a-InGaO (In:Ga = 1:5), Ga atom (bonded to 4 O; 2.99 Å from the defect) at an O vacancy holding one H (charge +1; as H on metal; the missing O was bonded to 4 Ga; nearest metals Ga at 1.9 Å, Ga at 2.1 Å, Ga at 2.5 Å, Ga at 2.7 Å and Ga at 3.0 Å) by HSE06 on r2SCAN geometries (remark: such values missed their lab check; a learned potential made the glass; the structure isn't a minimum in HSE06; includes a lasting rearrangement of the glass) => gallium-71 quadrupolar coupling C_Q 20.0 MHz
a-GaZnO (Ga:Zn = 1:1), Ga atom (bonded to 4 O; 3.06 Å from the defect) at interstitial H (charge -1; as H on metal; nearest metals Zn at 1.7 Å, Zn at 1.8 Å, Ga at 3.0 Å, Ga at 3.1 Å and Ga at 3.1 Å) by DFT-r2SCAN (remark: such values missed their lab check; a learned potential made the glass; usually not the lowest form at this charge) => gallium-71 quadrupolar coupling C_Q -17.1 MHz, EFG asymmetry parameter η 0.71
amorphous Ga-Zn oxide (Ga:Zn = 2:1), Ga atom (bonded to 4 O at 1.80 to 1.91 Å), defect-free, quenched sample 3 by DFT-r2SCAN (remark: such values missed their lab check; a learned potential made the glass) => gallium-71 quadrupolar coupling C_Q -19.8 MHz, EFG asymmetry parameter η 0.89
amorphous Ga-Zn oxide (Ga:Zn = 5:1), Ga atom (bonded to 5 O; to 4 O without the defect; 2.33 Å from the defect) at an O vacancy holding one H (charge +1; as H on metal; the missing O was bonded to 3 Ga; nearest metals Ga at 1.6 Å, Ga at 1.9 Å, Ga at 2.3 Å, Ga at 3.2 Å and Ga at 3.6 Å) by DFT-r2SCAN (remark: such values missed their lab check; a learned potential made the glass; includes a lasting rearrangement of the glass) => gallium-71 quadrupolar coupling C_Q 20.1 MHz, EFG asymmetry parameter η 0.66
amorphous Ga2O3, Ga atom (bonded to 6 O; 3.53 Å from the defect) at an O vacancy holding one H (charge +1; as H on metal; the missing O was bonded to 3 Ga; nearest metals Ga at 1.6 Å, Ga at 2.8 Å, Ga at 3.0 Å, Ga at 3.1 Å and Ga at 3.3 Å) by LAK on r2SCAN geometries (remark: such values missed their lab check; a learned potential made the glass) => gallium-71 quadrupolar coupling C_Q -22.5 MHz
amorphous 1:4:1 indium-gallium-zinc oxide, Ga atom (bonded to 4 O; 3.98 Å from the defect) at interstitial H (charge -1; as H on metal; nearest metals Zn at 1.6 Å, Ga at 1.8 Å, Ga at 2.4 Å, Ga at 2.8 Å and Ga at 2.9 Å) by DFT-r2SCAN (remark: such values missed their lab check; a learned potential made the glass; usually not the lowest form at this charge; includes a lasting rearrangement of the glass) => gallium-71 quadrupolar coupling C_Q -6.8 MHz, EFG asymmetry parameter η 0.47
amorphous In-Ga-Zn oxide (In:Ga:Zn = 2:3:1), Ga atom (bonded to 4 O; 3.22 Å from the defect) at an O vacancy holding one H (charge +1; as H on metal; the missing O was bonded to 2 Ga and 1 Zn; nearest metals Ga at 1.7 Å, Zn at 2.2 Å, Ga at 2.2 Å, Zn at 2.8 Å and Ga at 3.2 Å) by HSE06 on r2SCAN geometries (remark: such values missed their lab check; a learned potential made the glass; includes a lasting rearrangement of the glass) => gallium-71 quadrupolar coupling C_Q 15.2 MHz
a-InGaO (In:Ga = 1:2), Ga atom (bonded to 5 O; 3.34 Å from the defect) at an O vacancy holding one H (charge -1; as H on metal; the missing O was bonded to 2 In and 1 Ga; nearest metals Ga at 1.6 Å, In at 2.4 Å, In at 2.5 Å, Ga at 3.2 Å and Ga at 3.4 Å) by DFT-r2SCAN (remark: such values missed their lab check; a learned potential made the glass; metals trap two of the electrons, and in HSE06 such forms are almost never as stable as charge +1; includes a lasting rearrangement of the glass) => gallium-71 quadrupolar coupling C_Q 19.9 MHz, EFG asymmetry parameter η 0.85